Simulation summary

According to r2SCAN, Mg3Cu2 (R-3) has a nearest neighbours (Cu–Cu) of 2.47 Å and a nearest neighbours (Mg–Cu) of 2.59 Å.